Computed values

| Crystal | Symmetry | System | Method | Remark | Result | measured |
|---|---|---|---|---|---|---|
| Ba₃Ti₃H₂O₇ | #123 | - | DFT-r2SCAN | the magnetic order is undecided | largest atomic moment 0.56 μB; magnetisation 0.02 T; size of the spin polarisation at Fermi level 23 %; lead of parallel spins over the best other order -3 meV per magnetic atom | - |
| In₃Ga₄Sb₃Te₆ | #22 | - | DFT-HSE06 | - | magnetic moment 0.00 μB/atom | - |
| NaNi₄Co₃O₁₂ | #204 | - | a learned potential, on a structure that the potential relaxed and DFT didn't | - | volume by a learned potential, on a structure that it relaxed and DFT didn't 8.95 Å³ per atom; formation energy by a learned potential, on a structure that it relaxed and DFT didn't -1.051 eV per atom; energy above rivals by a learned potential, on a structure that it relaxed and DFT didn't 149 meV per atom | - |
| NaTaO3 | R3c | - | r2SCAN+rVV10 | - | bulk modulus 148 GPa | - |
| AgWO₃ | #221 | - | DFT-r2SCAN | - | least plasma energy over polarisations 5.10 eV; ratio of the second-greatest to the greatest of the three principal plasma energies 1; share of sunlight that a flat surface absorbs 38 %; transmittance of daylight through a film 10 nm thick 92 %; plasmonic quality −ε1/ε2 at 633 nm 2.39; reflectance at 633 nm 70 % | - |
| Cd₂SbAs | #29 | - | Boltzmann equation in r2SCAN+rVV10 | - | share of the lattice thermal conductivity that is tunnelling between modes at 300 K by the Boltzmann equation in r2SCAN 12.00 %; ratio of the best direction's lattice thermal conductivity to the worst's at 300 K by the Boltzmann equation in r2SCAN 1.31; lattice thermal conductivity in its worst direction at 300 K by the Boltzmann equation in r2SCAN 0.91 W/(m K); mean width of the phonons, as a share of their frequency, at 300 K by the Boltzmann equation in r2SCAN 4.00 %; mean lattice thermal conductivity at 300 K by the Boltzmann equation in r2SCAN 1.01 W/(m K) | - |
| Ni₂Al₂Ge₂O₉ | #165 | temperature: 300 | r2SCAN+U | without scattering by spins | lattice thermal conductivity in its best direction at 300 K by the Boltzmann equation in r2SCAN+U 19.12 W/(m K); mean lattice thermal conductivity with one isotope of each element at 300 K by the Boltzmann equation in r2SCAN+U 16.69 W/(m K); lattice thermal conductivity along a at 300 K by the Boltzmann equation in r2SCAN+U 14.86 W/(m K); lattice thermal conductivity along b at 300 K by the Boltzmann equation in r2SCAN+U 14.86 W/(m K); lattice thermal conductivity along c at 300 K by the Boltzmann equation in r2SCAN+U 19.12 W/(m K) | - |
| ZnSnF₆ | #225 | - | DFT-HSE06 | - | theoretical least direct gap 6.03 eV; theoretical band gap with spin-orbit coupling 6.02 eV | - |
| Fe₂NiPd(102) surface | #123 | - | DFT-r2SCAN | - | work function 4.72 eV | - |
| Sc4HfTiN6 | C2 | - | DFT-r2SCAN | - | magnetic moment 0.00 μB/atom | - |
| chalcopyrite CuInS₂ | - | - | DFT-HSE06 | - | magnetic moment 0.00 μB/atom | - |
| cuprite Cu₂O | - | - | r2SCAN+rVV10 | - | bulk modulus 132 GPa | bulk modulus = 110 GPa (cuprite, 300 K, adiabatic) |